Simulation summary

With HSE06, we obtain for Ti substituting for Zr in a stack of amorphous ZrO2 sandwiched between TiN(001) electrodes, with 5.2 nm⁻² of excess O (2.3 Å from the outermost atomic plane of the electrode at interface 1, coordinated by 1 N and 6 O, 8.6×10¹³ cm⁻²) (remark: one site in one model; includes a wider rearrangement of the stack; only its sign was checked against measurements) a shift of the electron barrier (positive if the effective work function rises) of 0.04 eV.